Computed values

Crystal & Symmetry & System & Theory & Remark & Substitutional energy [eV] \\
\hline
Si8C7Ge & F-43m & N substituting for C (site 2 of 2), 1 in 28 & r2SCAN+D3(BJ) & doubtful & -0.3 \\
MAX-phase Ta2GaC & - & bismuth-on-tantalum substitution (Bi_{Ta}), 1 in 16 & MS-PBEl & doubtful: it includes the strain energy of another functional's geometry & 5.2 \\
wurtz-kesterite Ag2FeSiS4 & - & indium-on-silicon substitution (In_{Si}), 1 in 4 & DFT (r2SCAN) & - & 0.6 \\
intermetallic Mg2YPd5 & I4/mmm & zinc-on-magnesium substitution (Zn_{Mg}), 1 in 8 & SevenNet-0 (machine-learned potential) & - & 0.3 \\
TiO2-II & Pbcn & Ce substituting for Ti, 1 in 8 & SevenNet-l3i5 (machine-learned potential) & - & -0.3 \\
Y2Sc3In2N7 & R3m & S substituting for N (site 3 of 7), 1 in 21 & optB88-vdW & doubtful: it includes the strain energy of another functional's geometry & 0.7 \\
Sn2As2Te5 & P-3m1 & bismuth-on-tellurium substitution (Bi_{Te}) (next to 3 As), 1 in 20 & hybrid DFT (HSE06) & doubtful: it includes the strain energy of another functional's geometry & 0.0 \\
intermetallic Hf5Rh4Zn & P4/mmm & niobium-on-hafnium substitution (Nb_{Hf}) (site 1 of 3), 1 in 20 & DFT (r2SCAN) & doubtful & 1.2 \\
Ba4Ge2O & P21/m & lead-on-germanium substitution (Pb_{Ge}) (site 1 of 2), 1 in 8 & PET-OMAD-S (machine-learned potential) & - & -0.1 \\
MgPb4S2Se3 & Cm & Bi substituting for Pb (site 4 of 4), 1 in 12 & DFT-LDA & doubtful: it includes the strain energy of another functional's geometry & 1.0 \\
Ti10Ga3As3 & P-62m & V substituting for Ti (next to 2 As, 3 Ga and 10 Ti), 1 in 20 & r2SCAN+rVV10 & - & 0.8 \\
zinc-blende CdTe & F-43m & Ge substituting for Cd, 1 in 16 & SevenNet-l3i5 (machine-learned potential) & - & 1.3 \\